Simulation summary

Task: estimate the r2SCAN result for Cu$_2$GaS$_4$Ti (I-4, No. 82) (fixed Cu$_2$GaAlS$_4$ cell).
Answer: DOS within ~0.2 eV of E$_F$ 0.144 states/eV per atom, spin polarization around the Fermi energy 100 % and largest on-site spin moment 0.833 μ_B

Q: What does r²SCAN+D3(BJ) give for Ge$_3$In$_4$PbTe$_4$ (Pm, No. 6) ((001)-plane biaxial strain: +1.5%)?
A: The cell length a is 7.553 Å, the length of lattice vector b is 4.355 Å, the c lattice constant is 12.47 Å, the ρ$_{calc}$ is 5.766 g/cm^3, the ⟨d$_{NN}$⟩ is 2.700 Å and the distance from germanium to the closest atom in its first coordination shell is 2.494 Å.